Task: estimate the r2SCAN result for an O atom (bonded to 3 In and 1 Zn; 3.81 Å from the defect) at interstitial H (charge +1; as a hydroxyl; nearest metals Zn at 2.4 Å, In at 2.6 Å, In at 2.7 Å, Ga at 2.9 Å and In at 3.4 Å) in low-density non-crystalline InGaZnO4 (mass density 5.53 g/cm³) (remark: such values missed their lab check; a learned potential made the glass; includes a lasting rearrangement of the glass).
Answer: ¹⁷O quadrupole coupling C_Q (eQV_zz/h) -3.17 MHz and electric field gradient asymmetry parameter 0.52